transition-state theory on r2SCAN+rVV10 run on strained Si(001)-2x1:H (−3.0% in-plane, negative for compression), reaction H* + H* → H2(g) (recombinative desorption) at the two atoms of one dimer (Si-H and Si-H), 2.22 nm² simulation cell (remark: this method missed its lab check on barriers) finished: log10 of the rate constant of crossing the barrier in s⁻¹ (400 °C) = -6.2, log10 of the rate constant of crossing the barrier in s⁻¹ (600 °C) = -1.7, log10 of the rate constant of crossing the barrier in s⁻¹ (800 °C) = 1.1, log10 of the rate constant of crossing the barrier in s⁻¹ (1000 °C) = 3.1